Task: estimate the ωB97X-D3(BJ) result for the reactant complex (RC) of the protolysis Ga(CH3O)F2(g) + CH3OH(g) → Ga(CH3O)2F(g) + HF(g) (singlet).
Answer: relative entropy at 298 K and 1 bar (vs. separated reactants) -154.4 J/(mol K) and Hirshfeld group charge Q of the atoms originating from the first reactant -0.29 e

Task: estimate the ωB97X-D3(BJ) result for the encounter complex of SnCl2 and SiHCl preceding the gas-phase insertion that yields Sn(SiHCl2)Cl (singlet).
Answer: relative entropy at 298 K and 1 bar (vs. separated reactants) -164.7 J/(mol K), additional inter-reactant Sn–H bond distance 2.02 Å, Mayer bond order of the additional Sn–H bond between the two reactants 0.35 and Hirshfeld group charge Q of the atoms originating from the first reactant 0.08 e

Q: What does ωB97X-D3(BJ) give for the reactant complex of the gas-phase oxidative addition Mo(EtCp)2 + Si2H6 → Mo(EtCp)2(SiH3)2 (triplet)?
A: The relative entropy at 298 K and 1 bar (vs. separated reactants) is -142.7 J/(mol K), the Hirshfeld group charge Q of the atoms originating from the first reactant is 0.03 e and the net spin population on the first reactant fragment is 1.98.

Task: estimate the ωB97X-D3(BJ) result for the reactant complex of the gas-phase reaction Hf(CH3O)3Cp + SiH(OSiH3)3 → HfH(CH3O)3 + Si(OSiH3)3(cyclo[CHCHCHCHCH]) (singlet; second reactant: a molecular model of a hydride; surface modeled: silica).
Answer: relative entropy at 298 K and 1 bar (vs. separated reactants) -241.7 J/(mol K), additional inter-reactant Hf–O bond distance 2.27 Å, Mayer bond order of the additional Hf–O bond between the two reactants 0.31, additional inter-reactant O–Si bond distance 1.92 Å, Mayer bond order of the additional O–Si bond between the two reactants 0.55 and Hirshfeld group charge Q of the atoms originating from the first reactant 0.20 e

Task: estimate the ωB97X-D3(BJ) result for an intermediate of the gas-phase ligand exchange MoCp2Cl2 + SiH3N(CH3)2 → Mo(N(CH3)2)Cp2Cl + SiH3Cl (singlet, whose only reacting bonds are the old Si-N and the new Mo-N).
Answer: relative entropy at 298 K and 1 bar (vs. separated reactants) -227.5 J/(mol K) and Hirshfeld group charge Q of the atoms originating from the first reactant -0.10 e

Task: estimate the ωB97X-D3(BJ) result for the pre-reaction complex for the gas-phase abstraction reaction Al(CH3)3 + F → Al(CH2)(CH3)2 + HF (doublet).
Answer: relative entropy at 298 K and 1 bar (vs. separated reactants) -99.9 J/(mol K), additional inter-reactant Al–F bond distance 1.68 Å, Mayer bond order of the additional Al–F bond between the two reactants 1.03, Hirshfeld group charge Q of the atoms originating from the first reactant 0.33 e and net spin population on the first reactant fragment 0.98

Q: What does ωB97X-D3(BJ) give for the product complex of the gas-phase ligand exchange Ni(CH2CHCH2)Cp + Al(N(CH3)2)3 → Ni(N(CH3)2)Cp + Al(CH2CHCH2)(N(CH3)2)2 (singlet)?
A: The relative entropy at 298 K and 1 bar (vs. separated reactants) is -192.6 J/(mol K), the additional inter-reactant Ni–N bond distance is 1.95 Å, the Mayer bond order of the additional Ni–N bond between the two reactants is 0.57, the Hirshfeld group charge Q of the atoms originating from the first reactant is -0.12 e and the first-reactant net spin population, absolute value is 0.00.

Q: What does ωB97X-D3(BJ) give for the reactant complex (RC) of the protolysis Ta(NH2)2I3(g) + NH3(g) → Ta(NH2)3I2(g) + HI(g) (singlet)?
A: The relative entropy at 298 K and 1 bar (vs. separated reactants) is -152.2 J/(mol K) and the Hirshfeld group charge Q of the atoms originating from the first reactant is -0.23 e.